La<sub>2</sub>Fe<sub>2</sub>GeSi (P4mm), Sn<sub>Si</sub> center, 1 out of 4 by BEEF-vdW (remark: doubtful: it includes the strain energy of another functional's geometry) -> ΔE<sub>sub</sub> 1.0 eV
Ta<sub>4</sub>CoP (P4/mcc), Te<sub>P</sub> center, 1 out of 4 by r²SCAN -> ΔE<sub>sub</sub> 3.7 eV
MoPd<sub>5</sub>Cu<sub>2</sub> (Fmmm) by r²SCAN -> DOS within ~0.4 eV of E<sub>F</sub> 0.720 states/eV per atom
Ti<sub>4</sub>GaC<sub>2</sub>S (P-6m2), (11-20) slab, 6.2-Å-thick slab by HSE -> calculated energy band gap 0.0 eV